1. wz-AlN:Li,Hf with 8.33% Li and 16.7% Hf as percentages of all cation sites, zero external stress, random alloy modelled by one Al36Hf8Li4N48 SQS: r²SCAN+rVV10 (remark: not checked against measurements) unit-cell edge length a 3.208 Å, cell length c 4.992 Å
2. SiO2 [P3121, #152], low-temperature (α) quartz form: RPBE lattice parameter along the a axis 5.098 Å, cell length c 5.579 Å